Formula  System  Theory  Remark  Log10 of the rate of crossing the barrier in s⁻¹ (from the gas at 1 Torr, per free site, 150 °C)  Log10 of the rate of crossing the barrier in s⁻¹ (from the gas at 1 Torr, per free site, 250 °C)  Log10 of the rate of crossing the barrier in s⁻¹ (from the gas at 1 Torr, per free site, 350 °C)  Log10 of the rate constant of crossing the barrier in s⁻¹ (from the adsorbed state, 150 °C)  Log10 of the rate constant of crossing the barrier in s⁻¹ (from the adsorbed state, 250 °C)  Log10 of the rate constant of crossing the barrier in s⁻¹ (from the adsorbed state, 350 °C)
non-crystalline SiO₂ with 4.1 F atoms per square nanometre  ligand transfer F* + AlCl2(CH3) → Cl* + AlFCl(CH3), which hands Cl to a top Si atom (originally bonded to 3 O and 1 F), lateral cell area of 1.45 nm²  transition-state theory on ωB97M-V//r2SCAN+rVV10  r2SCAN+rVV10 missed its lab check on barriers; a higher saddle may lie on the way; one patch of a glass that a learned potential made; the products lie above the transition state; the surface is metastable, as it has a lower form  -2.8  -2.2  -1.8  -0.3  2.0  3.7